We ran r2SCAN with HSE06 band edges on Mg substituting for Na in Nd4Na5Si4O16F (space group I-4, tetragonal) (8g site at (0.09, 0.39, 0.48), under growth conditions most favorable to the defect) (remark: further charges may be stable) and found that its defect formation enthalpy with the Fermi energy at midgap is 0.09 eV.
When Si substituting for B in MgSrB2O5 (space group P2_1/c, monoclinic) (4e site at (0.36, 0.63, 0.12), most favorable growth conditions for the defect) is calculated with r2SCAN with HSE06 band edges, the defect formation energy of the +1 charge state for E_F at the valence band edge is -2.44 eV, the defect formation energy of the 0 charge state for E_F at the valence band edge is 2.42 eV and the defect formation energy of the -1 charge state for E_F at the valence band edge is 6.59 eV.